e + PtOBr2 → Br + PtOBr+ + 2e (dissociative ionization, gas phase) / CCSD(T)//ωB97X-D3(BJ) (remark: not checked against measurements; a ground state's spin is unsure) / reaction threshold energy from thermochemistry at 0 K 11.84 eV
CH2C(CH)CH2O* + O* → CH2C(C)CH2O* + OH* on Ru(10-15) / harmonic transition-state theory on optB88-vdW//rev-vdW-DF2 (remark: the same calculation in rev-vdW-DF2 missed its lab check on barriers) / log₁₀(k_1/s⁻¹), forward step, per site with θ = 1 for each adsorbed reactant, T = 200 °C 1.5 / log₁₀(k_1/s⁻¹), forward step, per site with θ = 1 for each adsorbed reactant, T = 300 °C 3.5 / log₁₀(k_1/s⁻¹), forward step, per site with θ = 1 for each adsorbed reactant, T = 400 °C 5.0 / lg(k_rev/s⁻¹) at 300 °C, site-normalised, unit coverages 0.0
an O vacancy in amorphous In-Ga-Zn oxide (In:Ga:Zn = 1:1:2) / r2SCAN (remark: a learned potential made the glass; probably too shallow; leaves out levels buried in the valence band; some of its traps are shallow in r2SCAN, and may ionise in a larger cell) / SD over sites of the filled KS defect level, q = 0 0.28 eV
amorphous SiO2 with 4.1 OH per nm², reaction O-H* + Ru(chd)(CO)3 → O-Ru(CO)3(chd·H)* (Ru(chd)(CO)3 = tricarbonyl(1,3-cyclohexadiene)ruthenium), 1.45 nm² cell / optB88-vdW//r2SCAN+rVV10 (remark: r2SCAN+rVV10 missed its lab check on barriers; an approximate top, which may be no true saddle; one patch of a glass that a learned potential made; the slab has a lower form) / activation barrier from the adsorbed state 0.82 eV / energy of the transition state with respect to the separated reactants -0.35 eV
Mo(NtBu)2(NMe2)2 adsorbed on bare RuO2(110), 0.85 intact molecules per nm² / r2SCAN+rVV10 (remark: partly dissociated, with a bond stretched by over 18%; the slab's magnetism is unchecked; the slab's magnetism is probably much exaggerated; at best metastable, as a reacted form is lower in r2SCAN+rVV10) / shortest bond length between an Mo atom of the adsorbate and an O atom of the surface 2.03 Å / shortest bond length between an N atom of the adsorbate and an Ru atom of the surface 2.16 Å / shortest bond length between an N atom of the adsorbate and an O atom of the surface 1.44 Å / largest change in d(Mo–N) from the free to the adsorbed molecule 0.452 Å / largest change in d(C–N) from the free to the adsorbed molecule 0.058 Å / largest adsorption-induced change in C-C bond length 0.017 Å
SrHfO3 perovskite containing 1 hafnium vacancy and 2 oxygen vacancies per 8 formula units, lowest-energy config. found, stress = 0, SG P1, pseudocubic a ≤ b ≤ c / r2SCAN+rVV10 (remark: not checked against measurements; includes local shifts around the defects) / average polar displacement of Hf along a 0.067 Å / average Hf polar off-centering along b 0.045 Å / c component of the average Hf polar displacement 0.015 Å / ionic polarisation using formal charges 16.7 μC/cm2
the gas-phase abstraction MoCl4 + H → MoCl3 + HCl / ωB97X-D3(BJ) / Hirshfeld atomic charge of molybdenum in product 1 0.56 e / H–Cl internuclear separation for the new bond in the second-listed product 1.28 Å / BO_Mayer(H–Cl) of the new bond in product 2 0.99
the aqueous cleavage of the Si-Si bond of Si(SiH3)F2-SiH3 (a cluster model of silicon) by HF with acetic acid, 3 further explicit waters, etchant at 1 mol/L, its parts already together, associative path / ωB97M-V/SMD//B3LYP-D4 (remark: this method missed its lab check; in ωB97M-V/SMD it lies below a neighboring minimum, so is no barrier from that side) / Gibbs free energy change at 25 °C from the separated reactants to the third transition state (2 H transfers) 64.4 kJ mol⁻¹
bcc W(100) under a thin melt-quenched SiOCH layer, layer of 53 atoms per nm², mean of 2 samples, 161 Å² surface cell / LAK + Boltzmann transport (remark: the same calculation in r2SCAN missed its lab check; a learned potential made the layer; the bare face reconstructs in this cell; a lower electronic state was found but not used) / complement of the specularity parameter, 1 - p (0 for specular scattering) 0.835 / thickness-normalized surface resistivity contribution, Δρ·t per surface, thick film 19.13 μΩ cm nm
H/Ge(110) surface, H-covered everywhere but the reaction site, reaction SiH4(g) → SiH3* + H* (dissociative adsorption) at two bonded surface atoms (bare Ge and bare Ge), lateral cell area of 1.36 nm² / HSE06-D3(BJ)//r2SCAN+rVV10 with a CCSD(T) cluster correction (remark: not checked against measurements) / binding energy before reaction (negative if bound) -0.33 eV / reaction energy with the separated reactants as the zero of energy, to the product -1.71 eV
tetragonal ZrO2 (space group P42/nmc), Be-for-Zr substitution, μ_i = μ_i(pure element) for every species / HSE06 (remark: a hybrid suits this metal reservoir poorly; not checked against measurements) / formation energy (E_F = E_g/2) 5.89 eV / favoured charge state with the Fermi energy at the middle of the band gap -2 e / defect formation energy at the valence band maximum (q = -2) 11.63 eV
layered hexagonal (held flat) Al0.67Sc0.33N with O on 6.25% of anion sites and compensating vacancies on 2.08% of cation sites, zero stress, one Al31Sc16N45O3 special quasirandom structure (SQS) / r2SCAN (remark: not checked against measurements) / ΔE relative to wurtzite 97.4 meV per formula unit
gas-phase dissociative ionization e⁻ + AsH(NHMe)2 → As(NHMe)2⁺ + H + 2 e⁻ / PBE0-D3(BJ)//ωB97X-D3(BJ) (remark: not checked against measurements) / reaction threshold energy from thermochemistry at 0 K 8.72 eV
H2O2-induced oxidation in water of the Ge–Sn linkage in a GeH2(OH)–SnH3 cluster representing GeSn, 3 extra explicit waters, c(etchant) = 1 mol/L, oxidation in one step / ωB97M-V/C-PCM//B3LYP-D4 (remark: this method missed its lab check; the change with temperature is unreliable; B3LYP-D4 and ωB97M-V disagree, so the saddle may be misplaced; probably too high, as this functional overestimates saddles with a long O-O bond) / log10 of the pseudo-first-order Eyring rate constant per bond in s⁻¹ at 80 °C and 1 mol/L etchant -10.6
Ru substituting for Al at the Σ9 (221)[1-10] symmetric tilt grain boundary in CsCl-type RuAl, 1.25 solute atoms per nm² / PBEsol (remark: not checked against measurements) / segregation energy relative to the equivalent site in bulk RuAl (negative if bound), most stable site -0.55 eV
AlN(10-10), with one OH on each top Al and one H on each top N, after replacing 6.5 OH per nm² by Cl, A = 0.93 nm² per surface cell / r2SCAN+rVV10 (remark: the starting surface has a lower form) / change in the vacuum level from the unmodified surface, with potentials aligned deep in the slab 1.59 eV
Ge-Ge bond cleavage by HCl in the germanium cluster model Ge(GeH3)(OH)2-GeH3 in water, 1 M pre-complexed etchant, +3 explicit H2O, direct reaction, no adduct formed / ωB97M-V/SMD//B3LYP-D4 (remark: this method missed its lab check; ωB97M-V's barriers for Ge and SiGe are far above those from measured etch rates) / Gibbs free energy of activation ΔG‡ at 25 °C for the greatest climb from the reactants or any previously reached minimum (whether or not on the path) 129.3 kJ mol⁻¹ / log₁₀(k_TST/s⁻¹) per bond (25 °C, [preassociated etchant] = 1 M) -9.9
hexagonal LiLuSn (space group P63mc), r²SCAN geometry / LAK / G/A (ballistic) across (0001) 0.130 ×10¹⁵ S/m² / G/A (ballistic) across (10-10) 0.153 ×10¹⁵ S/m² / G/A (ballistic) across (11-20) 0.155 ×10¹⁵ S/m² / G/A (ballistic) across (10-11) 0.146 ×10¹⁵ S/m²
product complex of the gas-phase silylation Ru(EtCp)(dmpd) + SiH4 → Ru(SiH3)(dmpd) + EtCpH, singlet; EtCpH: 1-ethylcyclopentadiene, dmpd: 2,4-dimethylpentadienyl / PW6B95-D3(BJ)//ωB97X-D3(BJ) (remark: not checked against measurements) / enthalpy minus the summed enthalpies of the isolated reactants, all at 298 K 8.2 kJ mol⁻¹
clean W(110), surface W atom (bonded to 10 W, and to N of the adsorbate; 0.2 Å above the adsorbate-free surface's top heavy atom; one of 3 alike) beside intact adsorbed Hf(NMe2)4, at a coverage of 0.88/nm² / r2SCAN on r2SCAN+rVV10 geometries (remark: at best metastable, as a reacted form is lower) / Bader effective charge of tungsten in the ground state 0.17 e / Bader charge on core-ionised W, counting the hole's positive charge -0.44 e / initial-state ΔBE(W 4f7/2) range across like atoms (max − min) 0.12 eV
zinc-blende InP (space group F-43m), vacancy on the In sublattice, M_tot = 1 μ_B at q = 0, M_tot = 2 μ_B at q = -1, metastable state at q = 0 / HSE06 (remark: the same atoms are lower as another defect; may be a broken-symmetry spin state; the spin is unsure; from an extrapolated curve; such values missed their lab check) / E(q = 0, R_eq of q = -1) − E(q = 0, R_eq of q = 0) 0.30 eV / S_HR in charge state 0, from the geometry of charge state -1 25
cobalt at the Σ7 (321)[-111] symmetric tilt grain boundary in fcc rhodium, areal solute density 1/0.81 nm⁻² / PBEsol (remark: only its sign in r2SCAN was checked against measurements) / solute-induced change in the work of separation per solute atom in the Rice-Wang model, lowest-energy site on either fracture surface (negative = embrittling) 0.08 eV
Rh2Al9 (space group P21/c) / optB88-vdW//rev-vdW-DF2 (remark: not checked against measurements) / Δ_fG at T = 200 °C within the harmonic approximation -0.512 eV/atom / Δ_fG at T = 300 °C within the harmonic approximation -0.510 eV/atom / Δ_fG at T = 400 °C within the harmonic approximation -0.508 eV/atom
monoclinic HfO2(-111) hydroxylated to 2.3 bridged and 2.3 terminal OH groups/nm², Si atom (in Cl3Si; bonded to 3 Cl, and to 2 O of the surface) of the adsorbed product of the step O-H* + SiCl4 → O-SiCl3* + HCl, at a coverage of 0.76/nm² / PBEsol ΔSCF on r2SCAN+rVV10 geometries (remark: its lab check passed, but had no case like this; the product may have lower forms) / BE(Si 2p3/2) relative to E_vac of the surface prior to adsorption (single-line experimental calibration) 107.46 eV
surface-bound TaI5 on silicon-terminated TaSi2(10-12) / r2SCAN+rVV10//rev-vdW-DF2 (remark: the same calculation in rev-vdW-DF2 missed its lab check; some starts fell apart, so it may be short-lived) / ΔE_ads (negative for stable adsorption) -2.90 eV / formation energy relative to Ta(s), HI(g) and H2(g) -6.45 eV
theta-CuAl2 (space group I4/mcm), Mn on Cu's site / r2SCAN (remark: not checked against measurements) / Ω_rel 2.8 Å3 / site-projected magnetic moment at the solute, μ_solute 2.8 μB / defect-induced magnetic moment change ΔM 3.1 μB / formation energy sensitivity to equibiaxial tensile strain in the (001) plane, ∂E_form/∂ε -40 meV/% / strain coefficient of the formation energy for uniaxial stress along [100], tension positive -13 meV/%
Si(110)-Cl surface, neutral Sb atom on Si's site, lateral cell area of 1.25 nm² / rev-vdW-DF2//r2SCAN+rVV10 (remark: r2SCAN+rVV10 missed its lab check; includes the strain of a crowded layer) / surface segregation energy from the 6th atomic layer, negative if favorable -0.11 eV / segregation energy from the 6th to the 2nd atomic layer, negative if favorable 0.04 eV / E_seg(6→3), negative = favourable -0.02 eV / ΔE_seg (L6 → L4), <0 favourable -0.05 eV / segregation energy from the sixth atomic layer to the top atomic layer, with that site's Cl gone to the gas as ½ Cl2 (negative if favourable) 0.05 eV
the gas-phase dissociative ionization e⁻ + GeH3I → GeH2I⁺ + H + 2 e⁻ / B2GP-PLYP-D3(BJ)//ωB97X-D3(BJ) (remark: not checked against measurements) / reaction threshold energy from thermochemistry at 0 K 10.99 eV
gas-phase reaction As(OEt)3 + H2O → As(OH)(OEt)2 + EtOH / CCSD(T)//ωB97M-V (remark: not checked against measurements; the barrier from the reactants' complex may be much higher) / single-step enthalpy barrier at 298 K from separated reactants 103.3 kJ mol⁻¹
subsurface interstitial O under the Al/Co-terminated CoAl(110) surface, 1.5 O atoms/nm², most stable site up to 2.15 Å deep / r2SCAN+rVV10 on rescaled rev-vdW-DF2 geometries (remark: the same calculation in rev-vdW-DF2 missed its lab check on pure metals; the slab may have a lower magnetic state) / absorption energy (O referenced to gas-phase H2O − H2, negative = exothermic) 1.40 eV / energy relative to adsorbed O 2.30 eV
Hf in place of one Mo atom 4.1 Å below the Si-terminated Mo3Si(110) surface / rev-vdW-DF2 / vertical position of Hf above the clean surface's outermost atoms -4.06 Å / off-site relaxation distance of hafnium 0.04 Å / closest hafnium–molybdenum contact distance 2.50 Å / closest hafnium–silicon contact distance 2.76 Å / q_Bader(Hf) 1.07 e / maximal displacement magnitude among host atoms 0.08 Å
amorphous oxide of In and Ga in the atomic ratio 1:5, O atom (bonded to 1 In and 2 Ga at 1.86 to 2.25 Å), no defects, quench #1 / LAK on r2SCAN geometries (remark: such values missed their lab check; a learned potential made the glass) / oxygen-17 quadrupolar coupling C_Q 3.81 MHz